Formula, Space group, Case, experiment, Method, Energy of formation [eV per atom]
PbSiO4, I41/amd, -, -, r2SCAN meta-GGA, -1.86
CuY2TlO4, No. 166, -, -, r2SCAN meta-GGA, -2.54
CoAcO3, No. 167, -, -, r2SCAN+U, -2.54
Co2TcW2Si, No. 63, -, -, r2SCAN meta-GGA, -0.11
BaFe2O4, P21, -, -, r2SCAN+U, -2.16
Cs13Fe2O5, P2221, -, -, r2SCAN meta-GGA, -0.85
Cs3RbNi4O8, Cm, -, -, r2SCAN meta-GGA, -1.25
Ru3Sc3BP2, No. 189, -, -, DFT (PBE), -1.06
Ag2PrTlTe3, No. 160, -, -, r2SCAN+rVV10, -0.71
Sr3TeS2, No. 12, -, -, r2SCAN meta-GGA, -2.27
FeLi2SiO4, No. 82, -, -, r2SCAN+U, -2.46
FeCoCs3O5, No. 40, -, -, r2SCAN+U, -1.49
PdNiSi2, No. 129, treated as non-magnetic, -, r2SCAN meta-GGA, -0.40
EuF2, No. 194, -, EuF2 (Fm-3m): formation enthalpy -1188 kJ/mol, r2SCAN meta-GGA, -3.97
Rh2ThSi2, No. 139, -, -, r2SCAN meta-GGA, -1.14
CrNaF3, No. 62, -, -, r2SCAN+U, -2.81
Ag2Cs2BrCl5, No. 107, -, -, HSEsol, -1.14
V2O5, I213, -, V2O5 (Pmmn): formation enthalpy -370.6 kcal/mol (298.15 K), r2SCAN meta-GGA, -2.40
NiBeF5, No. 1, -, -, r2SCAN+U, -2.51
BeCN2, P3221, -, -, r2SCAN+rVV10, -0.35
Co7Fe4Mn4Si5, No. 1, -, -, r2SCAN meta-GGA, -0.38
Ti2Hf6P, No. 189, treated as non-magnetic, -, r2SCAN meta-GGA, -0.31
TaZr2HfTe2, No. 99, -, -, r2SCAN+rVV10, -0.58
GaInSiS4, No. 82, -, -, r2SCAN meta-GGA, -0.70